Task: estimate the RPBE//rev-vdW-DF2 result for CoCp2 adsorbed on Co/Si-terminated CoSi(100) precovered with 5.1 CH3 per nm² (1.56 nm² cell) (remark: the same calculation in rev-vdW-DF2 missed its lab check on clean surfaces).
Answer: adsorbate binding energy (negative = attractive) 0.73 eV and weakening of adsorption relative to the clean surface (positive if weaker) 1.01 eV

Q: What does rev-vdW-DF2 give for Mg/H/Ge(100)-(2×1) (single Mg adatom, one H per dimer atom) (remark: the same calculation in r2SCAN+rVV10 missed its lab check on barriers)?
A: The E$_a$ for hopping along the fast-diffusion direction is 0.131 eV and the second-lowest directional hopping barrier for surface diffusion is 0.190 eV.

Q: What does DD-r²SCAN give for a H interstitial paired with Sn incorporated on the Hf sublattice in m-HfO$_2$ (net magnetization 0 μB (q = +1), 1 μB (q = 0)) (remark: one charge is never the lowest (negative U); the host also self-traps holes; such values missed their lab check)?
A: The vertical photoluminescence energy for hole capture at charge 0 is 3.56 eV and the vertical valence-band-to-defect transition energy, initial charge +1 is 6.22 eV.

Task: estimate the rev-vdW-DF2 result for an ordered monolayer of the alcohol C8H18O (R-OH → RO* + ½ H2, R = octyl) on unmodified TiN (100) surface (molecular coverage 3.74 nm⁻², 1 per periodic cell) (remark: not checked against measurements).
Answer: average reaction energy per adsorbate (uncoated surface and gas as reference, negative = favourable) -1.89 eV, ΔE$_{rxn}$ per unit area (vs uncoated surface + gas, negative if exothermic) -7.1 eV/nm² and work function of the surface without the monolayer 3.20 eV